Calculated properties

1. cyclo[CH2CH2CH2CH2CH2CH]* → cyclo[CH2CH2CH2CH2CHCH]* + H* on the Al-terminated (100) surface of RuAl: RPBE//rev-vdW-DF2 activation energy from the adsorbed reactant 1.23 eV
2. low quartz (silicon dioxide), F at the O position, net spin 0 μB at charge +1 and 1 μB at charge 0: HSE06 (remark: one charge is never the lowest (negative U)) (+/0) charge transition level above the VBM 5.48 eV, (+/0) charge transition level below the CBM 2.34 eV
3. CuAl2 (space group I4/mcm), interstitial B: LAK + defect scattering theory (remark: not checked against measurements) direction-averaged residual resistivity per atomic percent in the dilute limit 6.42 μΩ cm per at.%
4. monoclinic HfO2 (space group P21/c), P on Hf's site, charge 0, spin 1/2, about C1 symmetry, nucleus: O with 1 P at 1.57 Å and 2 Hf at 2.22 to 2.26 Å, 1.57 Å from the atom with the most spin: r2SCAN on HSE06 geometries (remark: this charge is never the stable one; in a test radical the isotropic part was over 25% off the all-electron value) ¹⁷O isotropic hyperfine coupling constant -40.7 MHz, ¹⁷O dipolar hyperfine coupling T (A∥ = a_iso + 2T) -16.7 MHz
5. complexation equilibrium [Zn(H2O)6]²⁺ + H2NSO3⁻ ⇌ [Zn(H2NSO3)(H2O)5]⁺ + H2O in water, ligand, in any protonation state: sulfamate: PBE0-D3(BJ)/SMD//B3LYP-D4 with 12 explicit outer waters (remark: the same calculation in ωB97M-V/SMD missed its lab check; the method's mean absolute error on like measurements is 2.2 log units; a structure keeps a stray imaginary mode) binding constant expressed as log10 K at 25 °C 2.7
6. Gd,Ti-codoped polar orthorhombic (Pca2_1) HfO2 with Gd on 12.5% and Ti on 6.25% of the cation sites and compensating vacancies on 3.12% of the O sites, stress-free, one quasi-random Hf26Gd4Ti2O62 cell, uniform polarization reversal with the polar and spacer layers swapping roles: r2SCAN+rVV10 (remark: this method missed its lab check; the polar phase is strongly distorted; real films switch at far lower fields) homogeneous-switching coercive field from the path's steepest slope, forward 15.1 MV/cm, E_c (intrinsic, max. path slope, backward) 3.8 MV/cm
7. Zn(C2H5)2F adsorbed on the Mo (110) facet: rev-vdW-DF2 (remark: a bond is so stretched that an adsorbate may be little more than its pieces; some starts fell apart, so it may be short-lived) shortest interfacial Zn–Mo bond, adsorbate Zn to surface Mo 2.66 Å, shortest interfacial C–Mo bond, adsorbate C to surface Mo 2.62 Å, shortest interfacial F–Mo bond, adsorbate F to surface Mo 2.00 Å, d_Zn–C of the adsorbed species 2.02 Å, intra-adsorbate C–C bond length 1.53 Å
8. w-ZnO:Mg with Mg at 16.7% of cation sites, (0001) film at +1% biaxial strain, one quasi-random Zn40Mg8O48 cell, uniform polarization reversal through the layered hexagonal structure: LDA (remark: the same calculation in r2SCAN+rVV10 missed its lab check; real films switch at far lower fields) homogeneous-switching coercive field from the path's steepest slope, forward 22.3 MV/cm, E_c (intrinsic, max. path slope, backward) 22.3 MV/cm